{"formula": "BiSiTe₃", "sg": "No. 148", "case": "free holes", "xc": "HSE06 with spin–orbit coupling", "highest power factor over relaxation time (300 K) [×10¹⁰ W/(m K² s)]": 5.0, "highest power factor over relaxation time (600 K) [×10¹⁰ W/(m K² s)]": 16, "highest power factor over relaxation time (900 K) [×10¹⁰ W/(m K² s)]": 27}
{"formula": "BaAl₂GeS₆", "sg": "No. 1", "case": "free holes", "xc": "r2SCAN with spin–orbit coupling", "highest power factor over relaxation time (300 K) [×10¹⁰ W/(m K² s)]": 14, "highest power factor over relaxation time (600 K) [×10¹⁰ W/(m K² s)]": 21, "highest power factor over relaxation time (900 K) [×10¹⁰ W/(m K² s)]": 23}
{"formula": "La3TiP5", "sg": "P63/mcm", "case": "holes", "xc": "r2SCAN with spin–orbit coupling", "remark": "The undoped crystal's own electrons and holes change the coefficient by 10 μV/K or more up to 10²¹ per cm³ at 300 K, up to 10²¹ at 600 K and up to 10²¹ at 900 K, and the second set's often at heavier doping and lower temperature too. Those values hang on the overlap, and on giving electrons and holes the same relaxation time. r2SCAN can close a real gap. HSE06 gives these bands no gap", "highest power factor over relaxation time (300 K) [×10¹⁰ W/(m K² s)]": 3.3, "highest power factor over relaxation time (600 K) [×10¹⁰ W/(m K² s)]": 8.4, "highest power factor over relaxation time (900 K) [×10¹⁰ W/(m K² s)]": 14}
{"formula": "LiSbS₂", "sg": "No. 15", "case": "free holes", "xc": "HSE06 with spin–orbit coupling", "highest power factor over relaxation time (300 K) [×10¹⁰ W/(m K² s)]": 2.5, "highest power factor over relaxation time (600 K) [×10¹⁰ W/(m K² s)]": 7.0, "highest power factor over relaxation time (900 K) [×10¹⁰ W/(m K² s)]": 17}
{"formula": "LaPdScTe₃", "sg": "No. 11", "case": "negative charge carriers (e⁻)", "xc": "r2SCAN with spin–orbit coupling", "remark": "The undoped crystal's own electrons and holes change the coefficient by 10 μV/K or more up to 10²⁰ per cm³ at 300 K, up to 10²⁰ at 600 K and up to 10²⁰ at 900 K, and the second set's often at heavier doping and lower temperature too. Those values hang on the overlap, and on giving electrons and holes the same relaxation time. r2SCAN can close a real gap. HSE06 gives these bands no gap", "highest power factor over relaxation time (300 K) [×10¹⁰ W/(m K² s)]": 2.7, "highest power factor over relaxation time (600 K) [×10¹⁰ W/(m K² s)]": 8.8, "highest power factor over relaxation time (900 K) [×10¹⁰ W/(m K² s)]": 15}
{"formula": "CaGa₂", "sg": "No. 194", "case": "free holes", "xc": "r2SCAN with spin–orbit coupling", "remark": "The undoped crystal's own electrons and holes change the coefficient by 10 μV/K or more up to 10²⁰ per cm³ at 300 K, up to 10²⁰ at 600 K and up to 10²¹ at 900 K, and the second set's often at heavier doping and lower temperature too. Those values, of which some even have their sign reversed, hang on the overlap, and on giving electrons and holes the same relaxation time. r2SCAN can close a real gap. HSE06 gives these bands no gap", "highest power factor over relaxation time (300 K) [×10¹⁰ W/(m K² s)]": 1.4, "highest power factor over relaxation time (600 K) [×10¹⁰ W/(m K² s)]": 4.0, "highest power factor over relaxation time (900 K) [×10¹⁰ W/(m K² s)]": 6.0}
{"formula": "palladium selenate", "sg": "No. 15", "case": "free holes", "xc": "r2SCAN with spin–orbit coupling", "remark": "The undoped crystal's own electrons and holes change the coefficient by 10 μV/K or more up to 10¹⁸ per cm³ at 900 K, and the second set's often at heavier doping and lower temperature too. Those values hang on the gap, and on giving electrons and holes the same relaxation time. r2SCAN usually makes a gap too narrow. HSE06 gives these bands a gap of 3.26 eV; The holes are so heavy that they may hop rather than move in bands, which the calculation assumes", "highest power factor over relaxation time (300 K) [×10¹⁰ W/(m K² s)]": 14, "highest power factor over relaxation time (600 K) [×10¹⁰ W/(m K² s)]": 15, "highest power factor over relaxation time (900 K) [×10¹⁰ W/(m K² s)]": 13}
{"formula": "AgSc(SeO₄)₂", "sg": "No. 12", "case": "free holes", "xc": "r2SCAN with spin–orbit coupling", "remark": "The holes are so heavy that they may hop rather than move in bands, which the calculation assumes", "highest power factor over relaxation time (300 K) [×10¹⁰ W/(m K² s)]": 7.9, "highest power factor over relaxation time (600 K) [×10¹⁰ W/(m K² s)]": 7.2, "highest power factor over relaxation time (900 K) [×10¹⁰ W/(m K² s)]": 5.9}
{"formula": "PbZr₃O₄F₆", "sg": "No. 225", "case": "negative charge carriers (e⁻)", "xc": "r2SCAN with spin–orbit coupling", "highest power factor over relaxation time (300 K) [×10¹⁰ W/(m K² s)]": 14, "highest power factor over relaxation time (600 K) [×10¹⁰ W/(m K² s)]": 21, "highest power factor over relaxation time (900 K) [×10¹⁰ W/(m K² s)]": 21}
{"formula": "germanium disulfide", "sg": "No. 137", "case": "free holes", "xc": "r2SCAN with spin–orbit coupling", "highest power factor over relaxation time (300 K) [×10¹⁰ W/(m K² s)]": 33, "highest power factor over relaxation time (600 K) [×10¹⁰ W/(m K² s)]": 64, "highest power factor over relaxation time (900 K) [×10¹⁰ W/(m K² s)]": 89}
{"formula": "BaLaAlO₄", "sg": "No. 19", "case": "negative charge carriers (e⁻)", "xc": "r2SCAN with spin–orbit coupling", "highest power factor over relaxation time (300 K) [×10¹⁰ W/(m K² s)]": 7.0, "highest power factor over relaxation time (600 K) [×10¹⁰ W/(m K² s)]": 14, "highest power factor over relaxation time (900 K) [×10¹⁰ W/(m K² s)]": 16}
{"formula": "La₂TeS₂", "sg": "No. 164", "case": "negative charge carriers (e⁻)", "xc": "HSE06 with spin–orbit coupling", "highest power factor over relaxation time (with a coefficient of at least 100 microvolt per K, 600 K) [×10¹⁰ W/(m K² s)]": 17}
{"formula": "Hf2TiPt4Sb4", "sg": "I-42m", "case": "holes", "xc": "HSE06 with spin–orbit coupling", "highest power factor over relaxation time (300 K) [×10¹⁰ W/(m K² s)]": 14, "highest power factor over relaxation time (600 K) [×10¹⁰ W/(m K² s)]": 33, "highest power factor over relaxation time (900 K) [×10¹⁰ W/(m K² s)]": 48}
{"formula": "PbTi4(PO4)6", "sg": "R-3", "case": "holes", "xc": "r2SCAN with spin–orbit coupling", "remark": "The holes are so heavy that they may hop rather than move in bands, which the calculation assumes", "highest power factor over relaxation time (300 K) [×10¹⁰ W/(m K² s)]": 4.8, "highest power factor over relaxation time (600 K) [×10¹⁰ W/(m K² s)]": 5.1, "highest power factor over relaxation time (900 K) [×10¹⁰ W/(m K² s)]": 5.2}
{"formula": "Ca₅SeS₄", "sg": "No. 12", "case": "negative charge carriers (e⁻)", "xc": "r2SCAN with spin–orbit coupling", "highest power factor over relaxation time (300 K) [×10¹⁰ W/(m K² s)]": 11, "highest power factor over relaxation time (600 K) [×10¹⁰ W/(m K² s)]": 31, "highest power factor over relaxation time (900 K) [×10¹⁰ W/(m K² s)]": 55}
{"formula": "CdAl₄P₄Se", "sg": "No. 160", "case": "negative charge carriers (e⁻)", "xc": "r2SCAN with spin–orbit coupling", "highest power factor over relaxation time (300 K) [×10¹⁰ W/(m K² s)]": 8.9, "highest power factor over relaxation time (600 K) [×10¹⁰ W/(m K² s)]": 22, "highest power factor over relaxation time (900 K) [×10¹⁰ W/(m K² s)]": 34}
{"formula": "ZrSn2O6", "sg": "P-31m", "case": "holes", "xc": "r2SCAN with spin–orbit coupling", "highest power factor over relaxation time (300 K) [×10¹⁰ W/(m K² s)]": 36, "highest power factor over relaxation time (600 K) [×10¹⁰ W/(m K² s)]": 52, "highest power factor over relaxation time (900 K) [×10¹⁰ W/(m K² s)]": 55}
{"formula": "SrZn₂P₂", "sg": "No. 164", "case": "free holes", "xc": "HSE06 with spin–orbit coupling", "highest power factor over relaxation time (with a coefficient of at least 100 microvolt per K, 300 K) [×10¹⁰ W/(m K² s)]": 6.4, "highest power factor over relaxation time (with a coefficient of at least 100 microvolt per K, 600 K) [×10¹⁰ W/(m K² s)]": 24}
{"formula": "TaO2", "sg": "I41/a", "case": "holes", "xc": "HSE06 with spin–orbit coupling", "highest power factor over relaxation time (300 K) [×10¹⁰ W/(m K² s)]": 11, "highest power factor over relaxation time (600 K) [×10¹⁰ W/(m K² s)]": 20, "highest power factor over relaxation time (900 K) [×10¹⁰ W/(m K² s)]": 26}
{"formula": "wurtzite BeO", "sg": "P63mc", "case": "electrons", "xc": "HSE06 with spin–orbit coupling", "highest power factor over relaxation time (300 K) [×10¹⁰ W/(m K² s)]": 3.2, "highest power factor over relaxation time (600 K) [×10¹⁰ W/(m K² s)]": 8.7, "highest power factor over relaxation time (900 K) [×10¹⁰ W/(m K² s)]": 16}
{"formula": "BaAg₂SiSe₄", "sg": "No. 121", "case": "negative charge carriers (e⁻)", "xc": "r2SCAN with spin–orbit coupling", "remark": "The undoped crystal's own electrons and holes change the coefficient by 10 μV/K or more up to 10¹⁸ per cm³ at 900 K, and the second set's often at heavier doping and lower temperature too. Those values hang on the gap, and on giving electrons and holes the same relaxation time. r2SCAN usually makes a gap too narrow. HSE06 gives these bands a gap of 1.21 eV", "highest power factor over relaxation time (300 K) [×10¹⁰ W/(m K² s)]": 1.8, "highest power factor over relaxation time (600 K) [×10¹⁰ W/(m K² s)]": 5.0, "highest power factor over relaxation time (900 K) [×10¹⁰ W/(m K² s)]": 9.2}
{"formula": "MgB2C2", "sg": "Cmce", "case": "electrons", "xc": "HSE06 with spin–orbit coupling", "highest power factor over relaxation time (300 K) [×10¹⁰ W/(m K² s)]": 24, "highest power factor over relaxation time (600 K) [×10¹⁰ W/(m K² s)]": 61, "highest power factor over relaxation time (900 K) [×10¹⁰ W/(m K² s)]": 98}
{"formula": "Ge7Si25", "sg": "P1", "case": "holes", "xc": "r2SCAN with spin–orbit coupling", "remark": "The undoped crystal's own electrons and holes change the coefficient by 10 μV/K or more up to 10¹⁹ per cm³ at 900 K, and the second set's often at heavier doping and lower temperature too. Those values hang on the gap, and on giving electrons and holes the same relaxation time. r2SCAN usually makes a gap too narrow. HSE06 gives these bands a gap of 1.04 eV", "highest power factor over relaxation time (300 K) [×10¹⁰ W/(m K² s)]": 13, "highest power factor over relaxation time (600 K) [×10¹⁰ W/(m K² s)]": 37, "highest power factor over relaxation time (900 K) [×10¹⁰ W/(m K² s)]": 62}
{"formula": "BaAg₂GeTe₃S", "sg": "No. 1", "case": "negative charge carriers (e⁻)", "xc": "HSE06 with spin–orbit coupling", "highest power factor over relaxation time (with a coefficient of at least 100 microvolt per K, 300 K) [×10¹⁰ W/(m K² s)]": 2.5, "highest power factor over relaxation time (with a coefficient of at least 100 microvolt per K, 600 K) [×10¹⁰ W/(m K² s)]": 6.8, "highest power factor over relaxation time (with a coefficient of at least 100 microvolt per K, 900 K) [×10¹⁰ W/(m K² s)]": 16}
{"formula": "dysprosium vanadate", "sg": "No. 141", "case": "negative charge carriers (e⁻)", "xc": "r2SCAN with spin–orbit coupling", "highest power factor over relaxation time (300 K) [×10¹⁰ W/(m K² s)]": 4.4, "highest power factor over relaxation time (600 K) [×10¹⁰ W/(m K² s)]": 12, "highest power factor over relaxation time (900 K) [×10¹⁰ W/(m K² s)]": 20}
{"formula": "Ca3Ga2P4", "sg": "C2/c", "case": "holes", "xc": "HSE06 with spin–orbit coupling", "highest power factor over relaxation time (with a coefficient of at least 100 microvolt per K, 900 K) [×10¹⁰ W/(m K² s)]": 13}
{"formula": "RbSbS₂", "sg": "No. 2", "case": "free holes", "xc": "r2SCAN with spin–orbit coupling", "highest power factor over relaxation time (300 K) [×10¹⁰ W/(m K² s)]": 8.3, "highest power factor over relaxation time (600 K) [×10¹⁰ W/(m K² s)]": 11, "highest power factor over relaxation time (900 K) [×10¹⁰ W/(m K² s)]": 13}
{"formula": "CuCo₄GaS₈", "sg": "No. 216", "case": "negative charge carriers (e⁻)", "xc": "HSE06 with spin–orbit coupling", "highest power factor over relaxation time (300 K) [×10¹⁰ W/(m K² s)]": 32, "highest power factor over relaxation time (600 K) [×10¹⁰ W/(m K² s)]": 82, "highest power factor over relaxation time (900 K) [×10¹⁰ W/(m K² s)]": 120}
{"formula": "CuGaSnSe₄", "sg": "No. 82", "case": "free holes", "xc": "HSE06 with spin–orbit coupling", "highest power factor over relaxation time (300 K) [×10¹⁰ W/(m K² s)]": 10, "highest power factor over relaxation time (600 K) [×10¹⁰ W/(m K² s)]": 36, "highest power factor over relaxation time (900 K) [×10¹⁰ W/(m K² s)]": 64}
{"formula": "Ba₂SiSe₃S", "sg": "No. 11", "case": "negative charge carriers (e⁻)", "xc": "HSE06 with spin–orbit coupling", "highest power factor over relaxation time (with a coefficient of at least 100 microvolt per K, 600 K) [×10¹⁰ W/(m K² s)]": 19}
{"formula": "HfP₂S₆", "sg": "No. 43", "case": "free holes", "xc": "HSE06 with spin–orbit coupling", "highest power factor over relaxation time (300 K) [×10¹⁰ W/(m K² s)]": 13, "highest power factor over relaxation time (600 K) [×10¹⁰ W/(m K² s)]": 18, "highest power factor over relaxation time (900 K) [×10¹⁰ W/(m K² s)]": 19}
{"formula": "barium tantalum oxynitride", "sg": "No. 123", "case": "free holes", "xc": "HSE06 with spin–orbit coupling", "highest power factor over relaxation time (300 K) [×10¹⁰ W/(m K² s)]": 33, "highest power factor over relaxation time (600 K) [×10¹⁰ W/(m K² s)]": 99, "highest power factor over relaxation time (900 K) [×10¹⁰ W/(m K² s)]": 160}